First-principles data

Calculations on N2O adsorbed on Ru(0001) precovered with 1,5-cyclooctadiene at 1.3 molecules per nm² (1.59 nm² cell, cod: 1,5-cyclooctadiene) with rev-vdW-DF2 yield a shortest bond from adsorbate N to surface Ru of 2.00 Å, a shortest bond from adsorbate O to surface Ru of 2.10 Å, a N-N bond length within the adsorbate of 1.38 Å and a N-O bond length within the adsorbate of 1.39 Å.